## O vacancy with 2 H atoms added near the interface between amorphous SiO2 and β-Ga2O3(-201), 1.0 Å into β-Ga2O3 from interface 1
r2SCAN results
remark: one site in one model; a metastable level in HSE06; the passivant doesn't stay bonded at the defect; the defect moves or rebonds away from this site; a nearby site is lower; a lower state of another sort isn't counted; includes a wider rearrangement of the stack; its depth differs with its charge; the same calculation in HSE06 missed its lab check
transition level above valence band of β-Ga2O3 (+4/+3): 1.44 eV

## Pd2Si in P-62m, Zn replacing Si, energetically preferred site among the inequivalent ones
optB86b-vdW on r2SCAN geometries results
remark: not checked against measurements
solution energy (against bulk Zn and bulk Si): 0.54 eV

## a 5-atom Pt cluster on hydroxylated monoclinic HfO2(-111), with 2.3 terminal OH and 2.3 bridging OH per nm², lowest form found, unreacted with the surface
r2SCAN+rVV10 results
remark: this method missed its lab check; rests on an intact structure that is metastable against reacting with the surface
energy to split into adsorbed clusters of 3 and 2 atoms: 2.30 eV

## polar o-phase HfO2 (Pca21, No. 29) with Se at an anion-site fraction of 3.12%, σ = 0, Hf32O62Se2 simulation cell, monodomain, direction 1 = longest axis, direction 3 = +P defined from the fluorite structure
HSE06 results
remark: not checked against measurements
piezoelectric constant e33: -1.40 C/m²
piezoelectric constant e31: -1.63 C/m²
piezoelectric constant e32: -1.74 C/m²
piezoelectric constant e15: -0.29 C/m²
piezoelectric constant e24: 0.55 C/m²